One H2O molecule in a-SiO2 (normal density, bond-switching model) (single-cell bottleneck in a ring containing 8 silicon and 8 oxygen atoms, center-to-nearest-atom distance 1.98 Å in the pristine glass, closest approach 1.60 Å between H and O, evaluated at the transition state) was studied in r2SCAN+rVV10 (remark: the glass is a bond-switching model), where its rigid-host harmonic ω_max of the guest equals 3780 cm⁻¹, its 2nd highest harmonic frequency of the guest (host atoms fixed) equals 3650 cm⁻¹, its 3rd highest harmonic vibrational wavenumber of the guest in the rigid glass equals 1640 cm⁻¹, its 4th highest harmonic vibrational wavenumber of the guest in the rigid glass equals 600 cm⁻¹, its 5th highest harmonic vibrational wavenumber of the guest in the rigid glass equals 530 cm⁻¹ and its 6th highest harmonic vibrational wavenumber of the guest in the rigid glass equals 430 cm⁻¹.